Simulation summary

When BaTe (Fm-3m) is measured, the density is 5.13 g/cm³ (298 K). We ran HSE06 on rock-salt BaTe [Fm-3m] and found that its computed direct band gap is 2.74 eV, its crystallographic density D$_x$ is 5.03 g/cm³ and its energy relative to competing phases is -298 meV per atom.
We ran HSE06 on RbScSnO$_4$ (rubidium scandium tin oxide) [#6] and found that its computed direct band gap is 4.72 eV, its crystallographic density D$_x$ is 4.45 g/cm³ and its energy relative to competing phases is 24 meV per atom.
We ran HSE06 on Sr$_2$Ru$_3$O$_{10}$ (strontium ruthenium oxide) [#5] and found that its computed direct band gap is 1.76 eV.
We ran HSE06 on RbTbCdTe$_3$ (rubidium terbium cadmium telluride) [#63] (remark: 4f levels left out) and found that its computed direct band gap is 2.22 eV.
We ran HSE06 on ZnRuO4 [P2/c] and found that its computed direct band gap is 1.28 eV.
We ran r2SCAN on Ba$_3$Ga$_2$O$_6$ (barium gallium oxide) [#36] (ISPIN = 1) and found that its computed direct band gap is 3.50 eV.
When rhombohedral neodymium aluminium borate is calculated with HSE06 (remark: 4f levels left out), the computed direct band gap is 7.23 eV.
When BaZnS$_2$ (barium zinc sulfide) [#62] is calculated with HSE06, the computed direct band gap is 2.79 eV.
We ran r²SCAN+U on Cu$_5$Cr$_2$O$_{10}$ (copper chromium oxide) [#2] and found that its computed direct band gap is 0.58 eV.
When Rb2InGe4As7 [Cm] is calculated with HSE06, the computed direct band gap is 0.09 eV.
We ran r²SCANh on Cs$_2$Ti$_5$O$_{11}$ (cesium titanium oxide) [#12] and found that its computed direct band gap is 4.43 eV, its computed band gap in the presence of spin-orbit coupling is 4.39 eV, its crystallographic density D$_x$ is 4.03 g/cm³ and its energy relative to competing phases is 0 meV per atom.
When NdScTe$_3$ (neodymium scandium telluride) [#62] is calculated with HSE06 (remark: 4f levels left out), the computed direct band gap is 0.42 eV.
When CuAu-ordered InAlAs2 [P-4m2] is calculated with HSE06, the computed direct band gap is 1.46 eV, the computed band gap in the presence of spin-orbit coupling is 1.35 eV, the crystallographic density D$_x$ is 4.75 g/cm³ and the energy relative to competing phases is 14 meV per atom.
We ran HSE06 on HoO(NO$_3$) [#39] (remark: 4f levels left out) and found that its computed direct band gap is 4.71 eV.
We ran HSE06 on Tl$_2$SiSe$_3$ [#2] and found that its computed direct band gap is 2.41 eV.
When Ca$_5$Te$_4$S [#119] is calculated with HSEsol, the computed direct band gap is 3.48 eV, the computed band gap in the presence of spin-orbit coupling is 3.33 eV, the crystallographic density D$_x$ is 3.30 g/cm³ and the energy relative to competing phases is 288 meV per atom.